DFT results

According to PBEsol ΔSCF on r²SCAN+rVV10 geometries, a C atom (bonded to 3 F and C; 2.9 Å above the adsorbate-free surface's top heavy atom) of intact adsorbed hexafluoroacetylacetone (enol) on clean CoSi2(111) with the surface stacking sequence Si/Co/Si (coverage 0.91 × 10¹⁴ cm⁻²) (remark: not checked against measurements) has a core-level C 1s binding-energy shift (relative to C bonded to 3 F and C in gaseous Hhfac, 1.34, 1.34, 1.34 and 1.52 Å from its heavy neighbours, after adding the adsorbate-free surface's work function) of -2.61 eV.

At the DFT-HSE06 level, the P21/c monoclinic phase of ZrO2 with Bi dopants at 12.5% of cation sites and charge-neutralizing O vacancies at 3.12% of sites (fully relaxed Zr28Bi4O62 supercell, one special quasi-random structure) (remark: not checked against measurements) shows a min(a_pc, b_pc, c_pc) of 5.200 Å, an intermediate pseudocubic lattice constant of 5.233 Å and a longest pseudocubic lattice parameter of 5.420 Å.

According to ωB97M-V//PBE0-D3(BJ), the gas-phase reaction GeCl2(PH3) → GeCl2 + PH3 (remark: not checked against measurements) has a bond dissociation energy at 298 K (as an enthalpy) of 35.1 kJ/mol, a reaction Gibbs energy, Δ_rG, at T = 298 K and p = 1 bar of -4 kJ/mol, a reaction Gibbs energy, Δ_rG, at T = 500 K and p = 1 bar of -32 kJ/mol and a reaction Gibbs energy, Δ_rG, at T = 700 K and p = 1 bar of -59 kJ/mol.

At the HISS level, O_i defect in amorphous In-Ga oxide, cation ratio In:Ga = 3:1 (site whose relaxed q = 0 state is a peroxy group, bonds in Å: first O to Ga 1.95 and In 2.22, second O to Ga 1.93 and In 2.33) (remark: a learned potential made the glass; not checked against measurements, and a related check on crystals missed; a single hole may be bound too weakly; one site in one model) shows a U_eff of -1.05 eV.

At the PBEsol on HSE06 geometries level, N incorporated on the O sublattice in monoclinic zirconia (P2_1/c) (charge 0, spin 1/2, on the O site with 3 Zr at a mean 2.09 Å, about C1 symmetry, nucleus: Zr with 6 O at 2.04 to 2.27 Å and 1 N at 2.20 Å, 2.2 Å from the atom with the most spin) (remark: this charge is never the stable one) shows a C_Q(⁹¹Zr) of -28.5 MHz and a net spin within the atom's Voronoi cell of -0.007 electrons.

According to r²SCAN + T-matrix and Boltzmann transport, N incorporated on the As sublattice in cubic boron arsenide (F-43m) (neutral defects at 1e20 cm⁻³) (remark: this method missed its lab check) has an average phonon-defect relaxation rate 1/τ at 1.5 THz, mass mismatch only of 0.14 ns⁻¹, an average phonon-defect relaxation rate 1/τ at 2 THz, mass mismatch only of 0.42 ns⁻¹, an average phonon-defect relaxation rate 1/τ at 3 THz, mass mismatch only of 2.0 ns⁻¹, an average phonon-defect relaxation rate 1/τ at 4 THz, mass mismatch only of 6.7 ns⁻¹, an average phonon-defect relaxation rate 1/τ at 6 THz, mass mismatch only of 38 ns⁻¹ and an average phonon-defect relaxation rate 1/τ at 8 THz, mass mismatch only of 61 ns⁻¹.

According to optB88-vdW//rev-vdW-DF2, CHCHCHCCH adsorbed on Ni/Si-terminated NiSi(010) (axes b < a < c) (remark: the same calculation in rev-vdW-DF2 missed its lab check) has a formation energy relative to CH4(g) and H2(g) of 5.11 eV.

At the r²SCAN on HSE06 geometries level, the Si-In pair (Si_i–In_Si) in silicon-I (charge 0, spin 1/2, about Cs symmetry, nucleus: Si with 6 Si at 2.46 to 2.80 Å and 1 In at 2.52 Å, part of the defect and with the most spin) (remark: probably depends on the cell's size) shows a net spin within the atom's Voronoi cell of 0.156 electrons.

According to DFT-PBEsol, 4-atom tin cluster on the (0001) surface of titanium (most favorable stacked or standing-up configuration) (remark: the program warned about an electronic state; the slab's magnetism may be an artefact) has a shortest Sn-Sn distance in the cluster of 2.90 Å, a minimum distance to surface Ti atoms of 2.59 Å, a sum of the Hirshfeld spin moments of the cluster atoms of 0.0 μB and a cluster–support adhesion energy, E_adh (gas-phase cluster fixed in the adsorbed geometry as reference, positive for binding) of 10.07 eV.

At the DD-RSH-CAM level, P in an interstitial position in rutile titanium dioxide (remark: this charge state isn't settled) shows a closest phosphorus–oxygen distance, charge state +5 of 1.52 Å and a closest phosphorus–oxygen distance, charge state +4 of 1.52 Å.

At the rev-vdW-DF2 level, an ordered monolayer of the thiol C11H24S (R-SH → RS* + H*, R = undecyl, H* on a surface anion) on uncoated Cu2O(111) substrate (3-molecule cell, 4.84 molecules/nm²) (remark: not checked against measurements; a non-stoichiometric surface may be more stable; the molecules pull a cation off the surface, and may etch it) shows a grafting energy per molecule from the vapour onto the ungrafted surface (favourable when negative) of -2.52 eV and a ΔE_rxn per unit area (vs uncoated surface + gas, negative if exothermic) of -12.2 eV/nm².

According to DFT-r2SCAN, ZrO2:(Zn,Mo) in the polar Pca2₁ phase, on 3.12% and 3.12% of cation sites respectively (at zero stress, single quasirandom Zr30ZnMoO64 supercell without domain walls, tensor axes: 1 long axis, 3 along P (P = 0 in fluorite)) (remark: not checked against measurements) has an elastic stiffness coefficient c44 (Voigt notation) of 79 GPa, an elastic stiffness coefficient c55 (Voigt notation) of 70 GPa and an elastic stiffness coefficient c66 (Voigt notation) of 104 GPa.

According to r²SCAN on HSE06 geometries, the vacancy-N pair (V_Zn–N_O) in wurtzite zinc oxide (charge -2, spin 1/2, about Cs symmetry, nucleus: N with 3 Zn at 1.90 to 1.91 Å, part of the defect and with the most spin) (remark: in a test radical the isotropic part was over 25% off the all-electron value) has an isotropic part of the nitrogen-14 hyperfine tensor of 64.7 MHz and a nitrogen-14 anisotropic hyperfine parameter (A∥ − a)/2 of 38.8 MHz.

According to RPBE on r²SCAN geometries, Co migration by the vacancy mechanism in TaSi2 (P6222) (on Si's site, paired with a vacancy of Si) (remark: not checked against measurements) has a solute–vacancy binding enthalpy at 0 K (positive when the pair is bound) of -0.06 eV.

At the ωB97M-V/SMD//B3LYP-D4 with 12 explicit outer waters level, the aqueous species Ni(HSO4)(H2O)5⁺ (octahedral, triplet, ligand bound by 1 sulfuryl O, protonated at sulfuryl O; ligand, in any protonation state: sulfate) shows a net intrinsic atomic orbital charge of the outer-sphere water molecules of 0.42 e.

According to HSE06-D3//r²SCAN+rVV10, EtOH adsorbed on bare monoclinic HfO2(-111) (non-dissociative adsorption, θ = 0.76 nm⁻²) has an electronic adsorption energy ΔE_ads, exothermic negative of -1.58 eV.